NV⁻ in 3C-SiC (cap: Ge, side: Sn, back: Sn) at strain ε = (0, +2, +2)%
functional: r2SCAN energies of spin-polarised determinants
energy of the singlet state above the triplet: 0.13 eV